| crystal | symmetry | case | theory | remark | defect formation enthalpy ΔHf [eV] |
|---|---|---|---|---|---|
| tetragonal Cu4 Mn1 Se4 | #121 | neutral Mn vacancy (V_{Mn}), 36-atom cell, from the pure elements | r²SCAN+rVV10 | doubtful: it includes the strain energy of another functional's geometry | 1.83 |
| orthorhombic Al2 Ga3 In1 N6 | #21 | neutral interstitial H atom (H_{i}), 24-atom cell, from the pure elements | DFT-PBEsol | - | 2.58 |
| orthorhombic Ag1 Au4 Pt1 | #36 | neutral Ag antisite on the Au site (Ag_{Au}) (next to 3 Ag, 7 Au and 2 Pt), 36-atom cell, from the pure elements | r²SCAN+SOC | doubtful: it includes the strain energy of another functional's geometry | -0.08 |
| Mg5In6Al | Immm | neutral Mg-on-In antisite (next to 1 Al, 4 In and 7 Mg), 36-atom cell, from the pure elements | DFT-PBEsol | - | 0.03 |
| cubic B1 Mg1 Rh3 | #221 | neutral B vacancy (V_{B}), 35-atom cell, from the pure elements | DFT-HSE06 | doubtful: it includes the strain energy of another functional's geometry | 1.99 |
| hexagonal B1 Fe6 Ge2 | #189 | neutral Fe vacancy (V_{Fe}) (13-fold site), 27-atom cell, from the pure elements | PET-OMat-S (machine-learned potential) | - | 0.80 |
| rhombohedral Ag4 Al3 | #160 | neutral interstitial Ag (Ag_{i}), 28-atom cell, Al-rich | DFT-r2SCAN | - | 3.78 |
| orthorhombic Cu1 K2 P1 | #63 | neutral K vacancy (V_{K}), 32-atom cell, from the pure elements | SevenNet-l3i5 (machine-learned potential) | - | 0.47 |
| In2Ga2PAs3 | Pm | neutral As-on-In antisite (site 2 of 4), 32-atom cell, from the pure elements | DFT-r2SCAN | - | 2.03 |
| cubic antiperovskite Na3TeH | - | neutral Te vacancy (V_{Te}), 40-atom cell, from the pure elements | DFT-HSE06 | doubtful: it includes the strain energy of another functional's geometry | 4.31 |
| rhombohedral Fe1 Ti2 V3 | #166 | neutral Fe antisite on the vanadium site (Fe_{V}), 24-atom cell, from the pure elements | DFT-PBEsol | - | -0.71 |
| CsNaHgF6 | P312 | neutral O interstitial, 27-atom cell, from the pure elements | SevenNet-l3i5 (machine-learned potential) | - | 1.34 |
| monoclinic As2 Bi1 Sc4 | #11 | neutral Bi vacancy (V_{Bi}), 28-atom cell, from the pure elements | optB86b-vdW | doubtful: it includes the strain energy of another functional's geometry | 3.28 |
| hexagonal As1 Pt1 Y1 | #194 | neutral As antisite on the Pt site (As_{Pt}), 36-atom cell, from the pure elements | rev-vdW-DF2 | doubtful: it includes the strain energy of another functional's geometry | 2.22 |
| monoclinic C1 Hf4 N4 Nb1 | #8 | neutral N vacancy (V_{N}) (site 4 of 4), 30-atom cell, from the pure elements | DFT-HSE06 | doubtful: it includes the strain energy of another functional's geometry | 3.26 |
| rhombohedral Bi1 Mg2 N1 | #166 | neutral Mg antisite on the Bi site (Mg_{Bi}), 28-atom cell, from the pure elements | SOGGA11 | doubtful: it includes the strain energy of another functional's geometry | 0.45 |
| rhombohedral Pb7 S5 Se2 | #166 | neutral Se vacancy (V_{Se}), 42-atom cell, from the pure elements | rSCAN | doubtful: it includes the strain energy of another functional's geometry | 2.56 |
| orthorhombic Mo5 W7 | #65 | neutral W vacancy (V_{W}) (site 1 of 3), 24-atom cell, Mo-rich | PET-OMat-S (machine-learned potential) | - | 3.36 |
| Pd1 Pt3 Se8 | - | neutral Pt antisite on the Pd site (Pt_{Pd}) in a sheet, 48-atom cell, from the pure elements | DFT-r2SCAN | - | -0.50 |
| tetragonal Cu6 Pd1 Rh1 | #123 | neutral Cu vacancy (V_{Cu}) (next to 8 Cu and 4 Pd), 32-atom cell, from the pure elements | r²SCAN+SOC | doubtful: it includes the strain energy of another functional's geometry | 1.16 |
| FeAl2 | Fddd | neutral Al vacancy, 48-atom cell, Fe-rich | LAK | doubtful: it includes the strain energy of another functional's geometry | 2.05 |
| LaTa2N4 | Cmcm | neutral Ta vacancy, 42-atom cell, from the pure elements | DFT-r2SCAN | - | 4.64 |
| tetragonal Ga1 Ti6 Zn1 | #123 | neutral Ti vacancy (V_{Ti}) (next to 2 Ga, 8 Ti and 2 Zn), 32-atom cell, from the pure elements | DFT-PBEsol | - | 2.09 |
| cubic F3 Lu1 | #221 | neutral interstitial Lu (Lu_{i}), 32-atom cell, Lu-rich | r²SCAN+D3(BJ)-ATM | doubtful: it includes the strain energy of another functional's geometry | 4.00 |
| Sc4PSe2S | P2/m | neutral P-on-Se antisite (site 1 of 2), 32-atom cell, from the pure elements | rMS-RPBEl | doubtful: it includes the strain energy of another functional's geometry | -0.08 |
| tetragonal Pd2 Si2 Zr1 | #139 | neutral interstitial N atom (N_{i}), 25-atom cell, from the pure elements | PET-MAD-S 1.6 (machine-learned potential) | - | 0.38 |
| SrMgLaIn | F-43m | neutral La vacancy, 32-atom cell, from the pure elements | DFT-PBEsol | - | 1.50 |
| cubic Pt7 Sc1 | #225 | neutral Sc antisite on the Pt site (Sc_{Pt}) (next to 12 Pt), 32-atom cell, Sc-rich | DFT-HSE06 | doubtful: it includes the strain energy of another functional's geometry | -5.21 |
| orthorhombic Mo1 S8 Ti2 W1 | #25 | neutral S vacancy (V_{S}) (next to 2 Ti and 1 W), 24-atom cell, from the pure elements | r²SCAN+D3(BJ) | - | 2.14 |
| Sr3Rh2Zn | R-3c | neutral Zn vacancy, 24-atom cell, from the pure elements | optB88-vdW | doubtful: it includes the strain energy of another functional's geometry | 1.76 |
| trigonal Hf1 S1 Se1 | #156 | neutral interstitial S (S_{i}), 45-atom cell, from the pure elements | r²SCAN+D3(BJ) | - | 1.11 |
| cubic Ag1 Au1 Ca1 Y1 | #216 | neutral Ca vacancy (V_{Ca}), 32-atom cell, from the pure elements | DFT-PBEsol | - | 2.17 |